Calculated properties

We ran DFT-HSE06 on interstitial N in Mg3CdTe4 [P-43m] (an ordered alloy) and found that its d<sub>NN</sub>(N–Te) at q = +2 is 1.93 angstrom, its d<sub>NN</sub>(N–Te) at q = +1 is 1.93 angstrom, its d<sub>NN</sub>(N–Te) at q = 0 is 2.01 angstrom and its d<sub>NN</sub>(N–Mg) at q = -1 is 2.02 angstrom.